Computed values

InGaZnO4 (amorphous, low density, 4.75 g/cm³), Zn atom (bonded to 5 O; 2.43 Å from the defect) at interstitial H (charge +1; as a hydroxyl; nearest metals Zn at 2.3 Å, Zn at 2.4 Å, In at 2.6 Å, Zn at 2.7 Å and Ga at 2.9 Å)
functional: r²SCAN
remark: not checked against measurements; a learned potential made the glass; without the cell's charged background, about 0.2 eV higher per unit of positive charge; with the core hole its sign may differ
initial-state Zn 1s binding energy relative to the average for zinc in the defect-free film: -0.16 eV
initial-state Zn 1s core-level binding energy shift relative to the same atom in the defect-free structure: 0.27 eV